| compound | space group | system | theory | calculated band gap [eV] |
|---|---|---|---|---|
| VMn3Te8 | No. 166 | two-dimensional structure, 1 ML | HISS | 0.00 |